Crystal	Symmetry	Method	Result
hexagonal Y3RhIn3Sn2	P-62m, hexagonal	DFT-r2SCAN	average atomic basin volume of yttrium from Bader analysis 17.4 Å^3; average atomic basin volume of rhodium from Bader analysis 24.1 Å^3; average atomic basin volume of indium from Bader analysis 23.9 Å^3; average atomic basin volume of tin from Bader analysis 34.2 Å^3
orthorhombic Sc3RhZn2	Cmmm, orthorhombic	DFT-r2SCAN	average atomic basin volume of scandium from Bader analysis 11.5 Å^3; average atomic basin volume of rhodium from Bader analysis 26.7 Å^3; average atomic basin volume of zinc from Bader analysis 22.8 Å^3
In3Sn4Bi	Pmn21	DFT-r2SCAN	average atomic basin volume of indium from Bader analysis 26.6 Å^3; average atomic basin volume of tin from Bader analysis 29.0 Å^3; average atomic basin volume of bismuth from Bader analysis 33.0 Å^3
monoclinic Y6AlSe3S2	C2/m, monoclinic	DFT-r2SCAN	average atomic basin volume of yttrium from Bader analysis 16.3 Å^3; average atomic basin volume of aluminum from Bader analysis 33.8 Å^3; average atomic basin volume of selenium from Bader analysis 31.8 Å^3; average atomic basin volume of sulfur from Bader analysis 28.1 Å^3